Computed values

LaIrO4 (P21/c), Rh substituting for Ir, 1 in 4 / r2SCAN / total magnetization of the cell 3.986 Bohr magnetons